Within r2SCAN, an isolated 5.08 nm thick (100) slab of TiN [Fm-3m, No. 225] (24 atomic layers) (remark: not checked against measurements) is found to have an energy ΔE above the bulk crystalline phase (T = 0 K) of 0.034 eV per atom and an effective surface energy γ_eff at 0 K (excess energy per nominal area) of 1.47 J/m². Within PBEsol on rescaled r2SCAN geometries, an isolated 3.01 nm thick (0001) slab of Ti [P63/mmc, No. 194] (13 atomic layers) (remark: not checked against measurements) is found to have an energy ΔE above the bulk crystalline phase (T = 0 K) of 0.152 eV per atom and an effective surface energy γ_eff at 0 K (excess energy per nominal area) of 2.17 J/m². Within r2SCAN, an isolated 0.8 nm thick (110) slab of TiSi2 [Cmcm, No. 63] (14 atomic layers, both faces Si-terminated and cut 0.40 Å above the next Si layer) (remark: not checked against measurements) is found to have an excess energy with respect to bulk at 0 K with diamond-cubic silicon as the reference for surplus atoms of 0.424 eV per atom and a nominal-area surface energy γ (0 K, excess atoms at the chemical potential of bulk Si in the diamond structure) of 1.91 J/m². A free-standing 3.01 nm thick (111) film of TiAl [P4/mmm] (indices of the four-atom cell, 13 atomic layers) was studied in RPBE on rescaled r2SCAN geometries (remark: not checked against measurements), where its energy ΔE above the bulk crystalline phase (T = 0 K) equals 0.105 eV per atom and its effective surface energy γ_eff at 0 K (excess energy per nominal area) equals 1.54 J/m². Within r2SCAN, a freestanding [0001]-oriented nanowire, 1.34 nm in diameter, of TaN [P-6m2, No. 187] (38 atoms per repeat, as Ta19N19) (remark: not checked against measurements; magnetic here, unlike the bulk, perhaps spuriously) is found to have an energy ΔE above the bulk crystalline phase (T = 0 K) of 0.644 eV per atom and an effective surface energy γ_eff at 0 K (excess energy per nominal area) of 3.22 J/m². Within r2SCAN, a freestanding [0001]-oriented nanowire, 0.65 nm in diameter, of Re [P63/mmc, No. 194] (10 atoms per repeat) (remark: not checked against measurements) is found to have an energy ΔE above the bulk crystalline phase (T = 0 K) of 1.954 eV per atom and an effective surface energy γ_eff at 0 K (excess energy per nominal area) of 3.45 J/m². A free-standing 0.83 nm diameter [100] nanowire of AuAl2 [Fm-3m] (18 atoms per repeat, as Al12Au6) was studied in r2SCAN (remark: not checked against measurements), where its energy ΔE above the bulk crystalline phase (T = 0 K) equals 0.822 eV per atom and its effective surface energy γ_eff at 0 K (excess energy per nominal area) equals 1.51 J/m². Within r2SCAN, a free-standing 0.64 nm thick (110) film of Nb3Al [Pm-3n] (7 atomic layers, both faces Nb-terminated and cut 0.92 Å above the next Al layer) (remark: not checked against measurements) is found to have a per-atom excess energy E_exc vs. bulk (0 K, extra atoms vs. Al metal) of 0.699 eV per atom and an E_excess/A_nominal at 0 K (surplus atoms vs. metallic Al) of 2.05 J/m². A free-standing 1.14 nm thick (10-10) film of Cu2Al3 [P-3m1] (10 atomic layers, both faces Al-terminated) was studied in r2SCAN (remark: not checked against measurements), where its per-atom excess energy E_exc vs. bulk (0 K, extra atoms vs. Al metal) equals 0.229 eV per atom and its E_excess/A_nominal at 0 K (surplus atoms vs. metallic Al) equals 1.44 J/m². A freestanding [10-10]-oriented nanowire, 0.82 nm in diameter, of TaSi2 [P6222, No. 180] (30 atoms per repeat, as Ta10Si20) was studied in RPBE on rescaled r2SCAN geometries (remark: not checked against measurements), where its energy ΔE above the bulk crystalline phase (T = 0 K) equals 0.847 eV per atom and its effective surface energy γ_eff at 0 K (excess energy per nominal area) equals 1.88 J/m². Within r2SCAN, a free-standing 1.26 nm thick (001) film of IrSi [Pnma] (16 atomic layers, both faces Si-terminated and cut 0.89 Å above the next Ir layer) (remark: not checked against measurements) is found to have an energy ΔE above the bulk crystalline phase (T = 0 K) of 0.337 eV per atom and an effective surface energy γ_eff at 0 K (excess energy per nominal area) of 2.39 J/m². A free-standing 0.81 nm diameter [100] nanowire of Al3Zr [I4/mmm] (D023 structure, 12 atoms per repeat, as Al9Zr3) was studied in PBEsol on rescaled r2SCAN geometries (remark: not checked against measurements), where its energy ΔE above the bulk crystalline phase (T = 0 K) equals 1.093 eV per atom and its effective surface energy γ_eff at 0 K (excess energy per nominal area) equals 2.07 J/m².